Simulation summary

[HSE06 hybrid DFT] wurtzite GaN, defect pair of Li on the Ga site and a F interstitial, net spin 1 μB at charge 0 and 0 μB at charge -1 (remark: the same atoms are lower as another defect; from an extrapolated curve; such barriers missed their lab check, and real ones can be far lower): classical capture barrier from the configuration-coordinate curves (hole capture at charge -1) = 0.08 eV
[HSE06 hybrid DFT] 2H-AlN, Co on the Al site, net spin 3 μB at charge -1 and 2 μB at charge -2 (remark: such barriers missed their lab check, and real ones can be far lower): classical capture barrier from the configuration-coordinate curves (electron capture at charge -1) = 0.13 eV, Marcus capture barrier (electron capture at charge -1) = 0.13 eV
[HISS] monoclinic HfO2 in P21/c, In on Hf's site next to Lu on Hf's site, net spin 1 μB at charge -1 and 0 μB at charge -2, in a metastable form at charge -1 (remark: one charge is never the lowest (negative U); the pair isn't bound at some charges; the host also self-traps holes; from an extrapolated curve; such barriers missed their lab check, and real ones can be far lower): classical capture barrier from the configuration-coordinate curves (hole capture at charge -2) = 0.00 eV, Marcus capture barrier (hole capture at charge -2) = 0.01 eV
[DD-r2SCAN] 4H-SiC, defect pair of a C antisite on the Si site and P on the Si site, on the quasi-cubic site of Si and the quasi-cubic site of Si, net spin 1 μB at charge 0 and 0 μB at charge -1 (remark: one charge is never the lowest (negative U); such barriers missed their lab check, and real ones can be far lower): classical capture barrier from the configuration-coordinate curves (electron capture at charge 0) = 0.04 eV, Marcus capture barrier (electron capture at charge 0) = 0.05 eV, Marcus capture barrier (hole capture at charge -1) = 1.98 eV
[r2SCAN meta-GGA] rutile GeO2, vacancy on the Ge sublattice, net spin 2 μB at charge -2 and 1 μB at charge -3 (remark: the carrier changes its orbital on the way; from an extrapolated curve; such barriers missed their lab check, and real ones can be far lower): classical capture barrier from the configuration-coordinate curves (hole capture at charge -3) = 0.05 eV
[HSE06 hybrid DFT] α-Al2O3 in R-3c, vanadium on the Al site, net spin 0 μB at charge +2 and 1 μB at charge +1 (remark: such barriers missed their lab check, and real ones can be far lower): classical capture barrier from the configuration-coordinate curves (hole capture at charge +1) = 0.01 eV, Marcus capture barrier (hole capture at charge +1) = 0.00 eV
[HSE06 hybrid DFT] rutile TiO2 in P4_2/mnm, Ni on the Ti site, net spin 1 μB at charge -1 and 2 μB at charge -2 (remark: depends on the cell's size; such barriers missed their lab check, and real ones can be far lower): classical capture barrier from the configuration-coordinate curves (electron capture at charge -1) = 0.43 eV, Marcus capture barrier (electron capture at charge -1) = 0.46 eV
[r2SCAN meta-GGA] monoclinic ZrO2 in P21/c, Ag on Zr's site, net spin 1 μB at charge 0 and 0 μB at charge -1 (remark: one charge is never the lowest (negative U); the same atoms are lower as another defect; the host also self-traps holes; from an extrapolated curve; such barriers missed their lab check, and real ones can be far lower): classical capture barrier from the configuration-coordinate curves (hole capture at charge -1) = 0.09 eV, Marcus capture barrier (hole capture at charge -1) = 0.12 eV
[HSE06 hybrid DFT] β-Ga2O3, O self-interstitial, net spin 1 μB at charge +1 and 0 μB at charge 0 (remark: such barriers missed their lab check, and real ones can be far lower): classical capture barrier from the configuration-coordinate curves (electron capture at charge +1) = 0.15 eV, Marcus capture barrier (electron capture at charge +1) = 0.20 eV
[DD-r2SCAN] bixbyite In2O3 in Ia-3, defect pair of Zn on the In site and a H interstitial, on the In site with 6 O neighbours at a mean 2.19 Å, net spin 1 μB at charge +1 and 0 μB at charge 0, in a metastable form at charge +1 (remark: the carrier changes its orbital on the way; such barriers missed their lab check, and real ones can be far lower): classical capture barrier from the configuration-coordinate curves (electron capture at charge +1) = 0.29 eV, Marcus capture barrier (electron capture at charge +1) = 0.63 eV
[r2SCAN meta-GGA] zinc-blende GaAs, defect pair of Zn on the Ga site and a vacancy on the As sublattice, net spin 0 μB at charge 0 and 1 μB at charge -1, in a metastable form at charge 0 (remark: one charge is never the lowest (negative U); such barriers missed their lab check, and real ones can be far lower): classical capture barrier from the configuration-coordinate curves (electron capture at charge 0) = 0.06 eV, Marcus capture barrier (electron capture at charge 0) = 0.04 eV
[HSE06 hybrid DFT] cubic Y2O3, Ge on the Y site, on the Y site with 6 O neighbours at a mean 2.28 Å, net spin 1 μB at charge 0 and 0 μB at charge -1 (remark: one charge is never the lowest (negative U); one vibration describes it poorly; such barriers missed their lab check, and real ones can be far lower): classical capture barrier from the configuration-coordinate curves (electron capture at charge 0) = 0.40 eV, Marcus capture barrier (electron capture at charge 0) = 0.20 eV
[DD-r2SCAN] diamond cubic Si in Fd-3m, defect pair of Ga at a substitutional site and In at a substitutional site, net spin 0 μB at charge 0 and 1 μB at charge -1 (remark: from an extrapolated curve; such barriers missed their lab check, and real ones can be far lower): classical capture barrier from the configuration-coordinate curves (electron capture at charge 0) = 0.11 eV
[DD-r2SCAN] rutile SnO2 in P42/mnm, P on O's site, net spin 1 μB at charge +4 and 0 μB at charge +3 (remark: it has rearranged away from the named sites; one charge is never the lowest (negative U); the same atoms are lower as another defect; an unsure charge correction; from an extrapolated curve; such barriers missed their lab check, and real ones can be far lower): classical capture barrier from the configuration-coordinate curves (electron capture at charge +4) = 0.04 eV, Marcus capture barrier (electron capture at charge +4) = 0.01 eV, Marcus capture barrier (hole capture at charge +3) = 2.43 eV
[HISS] hexagonal La2O3, Ni on the La site, net spin 5 μB at charge +2 and 4 μB at charge +1 (remark: the same atoms are lower as another defect; the spin is unsure; from an extrapolated curve; such barriers missed their lab check, and real ones can be far lower): classical capture barrier from the configuration-coordinate curves (electron capture at charge +2) = 2.41 eV
[HISS] beta-Si3N4 in P63/m, Al on Si's site next to a vacancy of N, on the N site with 3 Si neighbours at a mean 1.73 Å, net spin 0 μB at charge +2 and 1 μB at charge +1 (remark: one charge is never the lowest (negative U); from an extrapolated curve; such barriers missed their lab check, and real ones can be far lower): classical capture barrier from the configuration-coordinate curves (electron capture at charge +2) = 0.82 eV
[r2SCAN meta-GGA] antiferrodistortive SrTiO3, Ir on the Ti site, net spin 2 μB at charge +1 and 1 μB at charge 0 (remark: the carrier changes its orbital on the way; depends on the cell's size; may include a distortion of the host itself; from an extrapolated curve; such barriers missed their lab check, and real ones can be far lower): classical capture barrier from the configuration-coordinate curves (electron capture at charge +1) = 0.07 eV, classical capture barrier from the configuration-coordinate curves (hole capture at charge 0) = 0.05 eV
[r2SCAN meta-GGA] zinc-blende BAs, H interstitial, net spin 1 μB at charge 0 and 0 μB at charge -1, in a metastable form at charge 0 (remark: such barriers missed their lab check, and real ones can be far lower): classical capture barrier from the configuration-coordinate curves (electron capture at charge 0) = 0.46 eV
[HSE06 hybrid DFT] rock-salt MgO, Cr on the Mg site, net spin 3 μB at charge +1 and 4 μB at charge 0 (remark: from an extrapolated curve; such barriers missed their lab check, and real ones can be far lower): classical capture barrier from the configuration-coordinate curves (electron capture at charge +1) = 0.02 eV
[DD-r2SCAN] HfZrO4 in Pc, defect pair of Si on the Hf site and a vacancy on the O sublattice, on the O site with 2 Hf + 1 Zr neighbours at a mean 2.11 Å, net spin 0 μB at charge 0 and 1 μB at charge -1, in a metastable form at charge -1 (remark: it has rearranged away from the named sites; such barriers missed their lab check, and real ones can be far lower): classical capture barrier from the configuration-coordinate curves (electron capture at charge 0) = 0.00 eV, Marcus capture barrier (electron capture at charge 0) = 0.00 eV
[r2SCAN meta-GGA] zinc-blende SiGe in F-43m, defect pair of C on the Si site and a H interstitial, an ordered alloy, net spin 1 μB at charge 0 and 0 μB at charge -1, in a metastable form at charge -1 (remark: the same atoms are lower as another defect; from an extrapolated curve; such barriers missed their lab check, and real ones can be far lower): classical capture barrier from the configuration-coordinate curves (hole capture at charge -1) = 0.29 eV
[r2SCAN meta-GGA] cubic CaF2, La on the Ca site, net spin 0 μB at charge -1 and 1 μB at charge -2 (remark: one charge would lose its carrier to a band; such barriers missed their lab check, and real ones can be far lower): classical capture barrier from the configuration-coordinate curves (electron capture at charge -1) = 0.35 eV, Marcus capture barrier (electron capture at charge -1) = 0.35 eV